* Na8LiV4Mn3H24 (space group Pm-3m): r2SCAN+rVV10 largest local moment 3.33 μ_B, μ_0M_s 0.57 T, absolute spin polarisation at the Fermi level 100 %, lowest energy among non-FM spin configurations, referenced to FM -80 meV per magnetic atom
* BaLaTaVO6 (space group P1), double counting: following, kelvin: 600: r2SCAN+DMFT at 600 K magnetic-ion character at the poorer band edge in DMFT, set to 0 if gapless or if a wide band determines the gap 4 %
* Mo2O5 (space group P-1): r2SCAN+U volume per atom 15.4 Å³ per atom
* Cs2K2LiInSn3 (space group Cc): r2SCAN meta-GGA formation enthalpy -0.36 eV/atom
* Cr2In2C (space group P-3m1): r2SCAN meta-GGA total magnetic moment per atom 0.00 μ_B/atom
* BaBe2(BO3)F3 (space group P6322): r2SCAN+rVV10 mass density 3.84 g/cc, E_compound − E_competing phases 10 meV per atom, E_coh 6.15 eV/atom
* CaCl2F8 (space group P4/mcc): r2SCAN+rVV10 calculated energy gap 3.79 eV
* Ba3Mn2Ni4As6 (space group I4/mmm): r2SCAN meta-GGA largest local moment 3.91 μ_B, μ_0M_s 0.00 T, absolute spin polarisation at the Fermi level 0.00 %, lowest energy among non-FM spin configurations, referenced to FM -446 meV per magnetic atom